{"formula": "initially bare β-Si3N4(10-10), after adsorbing 2.3 HCl per nm²", "case": "1.32 nm² cell", "xc": "RPBE//r2SCAN+rVV10", "remark": "a rebuilt layer, which a real surface needn't reach", "shift of the vacuum level from the unmodified surface (against the potential deep in the slab) [eV]": -0.35}
{"formula": "interstitial B at the Σ5 (310)[001] symmetric tilt grain boundary in θ-CuAl2", "case": "most stable interstitial site, one solute atom per 0.91 nm²", "xc": "r²SCAN", "remark": "not checked against measurements", "segregation energy from an interstitial site in bulk CuAl2 (negative if bound) [eV]": -0.31}